DFT results

| Formula | Space group | Case | Functional | Remark | Result |
|---|---|---|---|---|---|
| the gas-phase reaction Ru(EtCp)Me(CO)2 + H2 → Ru(EtCp)H(CO)2 + CH4 | - | - | PBE0-D3(BJ) | not checked against measurements | ΔH_rxn at 298 K -87.9 kJ/mol; entropy of reaction at 298 K and 1 bar 26 J/(mol K) |
| Au(N₂) + Cl⁺ + 2e⁻ channel in the electron ionization of gas-phase AuCl(N₂) | - | - | CCSD(T)//ωB97X-D3(BJ) | not checked against measurements; a ligand is only loosely held, with no true bond | Eth (thermochemical, 0 K) 16.94 eV |
| orthorhombic K₂Au₃ | Immm | r2SCAN-optimized geometry with lattice parameters a < b < c | HSE06 + Boltzmann transport with a constant relaxation time | the same calculation in r2SCAN missed its lab check on Hall coefficients for a constant mean free path; a component's sign depends on the scattering that is assumed; so anisotropic that a polycrystal's value can lie far from the mean | ordinary RH (B ∥ a, B → 0, 295 K) -3.51 ×10⁻¹⁰ m³/C; initial slope dρ_H/dB of the ordinary Hall resistivity for B ∥ b at 295 K (negative if electron-like) -4.24 ×10⁻¹⁰ m³/C; ordinary Hall resistivity per unit field ρH/B at 295 K for weak B along c (negative for electron-like conduction) 0.308 ×10⁻¹⁰ m³/C; orientationally averaged weak-field ordinary Hall coefficient at 295 K -2.48 ×10⁻¹⁰ m³/C |
| (2×1)-reconstructed Si(100) surface with one Si–OH and one Si–H per dimer, all Si–OH on the same side of the row | - | O atom (in C2H4O; bonded to C, and to Si of the surface) of reacted MeCHO (inserted into a surface Si-Si bond), areal coverage of 0.85 per square nanometer | r²SCAN on r²SCAN+rVV10 geometries | other products may be lower | Q_Bader of O (ground state) -1.40 e; Bader charge of O with the core hole (hole charge included) -0.82 e; core-hole-induced increase in the adsorbate's Bader electron count (overestimates CT) 0.32 |
| a-In–Ga–Zn–O with cation ratio In:Ga:Zn = 1:4:1 | - | O atom (neighbours Ga at 1.83 Å (which has 4 O), Ga at 1.87 Å (5 O), In at 2.16 Å (5 O); 3.25 Å from the defect) at an O vacancy (charge +1; the missing O was bonded to 1 Ga and 2 Zn; nearest metals Zn at 1.6 Å, Ga at 2.0 Å, Zn at 2.2 Å, Ga at 3.2 Å and In at 3.6 Å) | LAK on r²SCAN geometries | not checked against measurements; a learned potential made the glass; this form is never the stable one in HSE06 | ¹⁷O Fermi contact term -27.9 MHz; smallest-magnitude principal value of the ¹⁷O hyperfine tensor -18.5 MHz; principal ¹⁷O HFCC (middle in magnitude) -18.9 MHz; ¹⁷O hyperfine coupling Azz (largest-magnitude principal value) -46.3 MHz |
| bare Ru(0001) | - | Cl atom (in Cl4Mo; bonded to Mo, and to Ru of the surface; one of 2 alike) of the adsorbed product of the step MoCl5 → MoCl4* + Cl*, coverage 0.99 per nm² | RPBE ΔSCF on r²SCAN+rVV10 geometries | its lab check passed, but had no case like this; the product may have lower forms | Cl 2p3/2 XPS peak position on a Fermi-referenced binding-energy scale calibrated with one measured line 198.59 eV |
| freestanding rutile-type TiO₂ (P42/mnm) nanosheet with (100) faces and a thickness of 6 cation layers | - | -2% equibiaxial strain, adsorbate-free | r²SCAN+rVV10 | not checked against measurements | CN_eff (cation layer 1 from the surface, two-face average) 4.6; CN_eff (cation layer 2 from the surface, two-face average) 5.8; CN_eff (cation layer 3 from the surface, two-face average) 5.9 |
| cubic strontium titanium trioxide | - | Ti-site Fe | r²SCAN with HSE06 band edges | such peaks were too low in GaN; this method missed its lab check on levels | PL peak position for radiative electron capture by the +1 charge state 0.87 eV |
| the reaction TiCpCl* → TiCl* + (Cp)* on Si-terminated C54-TiSi2(111) | - | - | r²SCAN+rVV10//rev-vdW-DF2 | the same calculation in rev-vdW-DF2 missed its lab check; the saddle is mainly another motion than the bond's breaking | forward barrier Ea,fwd, referenced to the adsorbed reactant 1.41 eV |
| alpha-aluminum(III) oxide | - | O-site Se, electrically neutral, 1x10^20 defects/cc | r²SCAN + T-matrix and Boltzmann transport | this method missed its lab check | mean phonon-defect scattering rate τ⁻¹ at a frequency of 2 THz 1.3 ns⁻¹; mean phonon-defect scattering rate τ⁻¹ at a frequency of 3 THz 11 ns⁻¹; mean phonon-defect scattering rate τ⁻¹ at a frequency of 4 THz 170 ns⁻¹; mean phonon-defect scattering rate τ⁻¹ at a frequency of 6 THz 260 ns⁻¹; mean phonon-defect scattering rate τ⁻¹ at a frequency of 8 THz 190 ns⁻¹; mean phonon-defect scattering rate τ⁻¹ at a frequency of 12 THz 200 ns⁻¹ |
| tetragonal (P42/nmc) phase of HfO₂ doped with Sc on 6.25% of cation sites, with 1.56% of the O sites vacant for charge compensation | - | epitaxially strained to the (111) plane of the polar phase at -2% biaxial strain, in its own lowest-energy orientation, single Hf₃₀Sc₂O₆₃ SQS | r²SCAN | not checked against measurements; the tetragonal cell is distorted, and is tetragonal only on average | average high-frequency dielectric constant ε∞ 4.59 |
| a-In–Ga–Zn–O with cation ratio In:Ga:Zn = 4:1:1 | - | O atom (neighbours Ga at 1.85 Å (which has 5 O), In at 2.03 Å (4 O), In at 2.14 Å (6 O)), no defects, quench #2 | r²SCAN ΔSCF | not checked against measurements; a learned potential made the glass | core-electron binding energy shift ΔCEBE of O 1s from the O mean in the defect-free film 0.06 eV |
| gas-phase electron-impact dissociative ionization Nb(SH) + e⁻ → SH⁺ + Nb + 2e⁻ | - | - | B2GP-PLYP-D3(BJ)//ωB97X-D3(BJ) | not checked against measurements | Eth (thermochemical, 0 K) 13.93 eV |
| an extra Zn atom in amorphous W2N | - | relaxed from the largest voids, mean over sites | PBEsol on r²SCAN geometries | not checked against measurements; a learned potential made the glass | E_sol vs. bulk Zn 0.44 eV |
| the gas-phase ligand exchange In(CH3)3 + Zn(C2H5)2 → In(C2H5)(CH3)2 + Zn(C2H5)(CH3) | - | - | ωB97X-D3(BJ) | - | ΔS_rxn at 298 K and 1 bar 4.1 J/(mol K); zero-point energy difference (products minus reactants) 0.0 kJ/mol |
| amorphous InGaZnO4 | - | O atom (bonded to 2 Ga and 1 Zn; 2.94 Å from the defect) at an O vacancy (charge 0; the missing O was bonded to 2 Ga and 1 Zn; nearest metals Ga at 1.6 Å, Zn at 1.6 Å, Ga at 1.7 Å, Zn at 3.1 Å and In at 3.3 Å) | LAK on r²SCAN geometries | such values missed their lab check; a learned potential made the glass | C_Q(¹⁷O) 4.98 MHz |